DFT results

r²SCAN+rVV10//rev-vdW-DF2 run on CH2CHCH(a) → CH2CCH(a) + H(a) on the Rh(100) facet (remark: the same calculation in rev-vdW-DF2 missed its lab check) finished: transition-state energy relative to the adsorbed reactant = 0.25 eV